Computed values

According to PBEsol+DMFT, NbAgCo3Ni (space group R3m) ((0001)-plane biaxial strain: +1.5%, cell clamped out of plane) has a computed Eg of 0.00 eV.
At the PBEsol+D3(BJ)+U level, RbMg3ZnPAs2 (space group Pmm2) shows a computed Eg of 0.95 eV.
According to r2SCAN+rVV10, Nb5Ni (space group Cmmm) has a computed Eg of 0.00 eV.
According to DFT (LDA), ordered Ge2.5Si0.5N4 (space group F-43m) ((111) plane strained biaxially by +1.5%) has a computed Eg of 1.68 eV.
According to DFT-HSE06, CaMgPtGaO6 (space group R3) has a computed Eg of 0.00 eV.
According to DFT-HSE06, Mg3CdTeS3 (space group R3m) has a computed Eg of 2.51 eV.
At the HSEsol+SOC level, AgPt (space group P4/nmm) ((4+4) SL) shows a computed Eg of 0.00 eV.
According to DFT-PBEsol, GaAl2P3 (space group I-4m2) ((001) plane strained biaxially by -1%) has a computed Eg of 1.36 eV.
At the DFT-r2SCAN level, LaLuTa2O8 (space group C2) shows a computed Eg of 4.59 eV.
According to DFT-HSE06, CaTeF6 (space group C2/m) has a computed Eg of 5.75 eV.
According to r2SCAN+rVV10, ZrPtIn (space group P6_3/mmc) has a computed Eg of 0.00 eV.
According to DFT-HSE06, trigonal GeSb4Te7 (uniaxially strained by +0.75% along [11-20]) has a computed Eg of 0.52 eV. Measurements on GeSb4Te7 (amorphous) find an optical gap of 0.5 eV (film, optical transmission).